Computed values

1. HfTi7Si8 (space group No. 69), point defect V_{Ti}× (site 2 of 4), 32 atoms per supercell: DFT (r2SCAN) mean outward relaxation of the nearest neighbours around the defect -0.057 Å, largest atomic shift in the host crystal 0.196 Å
2. ζ-diiron nitride(0 0 1) slab, slab thickness = 4.7 Å: PET-OMat-S (machine-learned potential) surface energy per unit area 1.48 J/m^2
3. Cs3Rb3Au2Ge8 (space group No. 25): PW91 (remark: doubtful: it includes the strain energy of another functional's geometry) ΔE_mix vs. Pmmn Rb3AuGe4 and Pmmn Cs3AuGe4 4.149 meV/atom
4. ErPt5 (space group No. 65): DFT (PBEsol) volume 17.7 Å³ per atom